Task: estimate the a mean-field microkinetic model on optB88-vdW//rev-vdW-DF2 (worse than guessing on published processes) result for thermal ALD of Mo on Mo(110) from MoCl5, then Si2H6 (doses: 10 Pa for 2 s then 100 Pa for 10 s, with 5 s purges) (remark: this model missed its lab check; some by-products' volatility is assumed; self-limited growth).
Answer: net Mo growth per cycle (400 °C) 0.40 atoms/nm²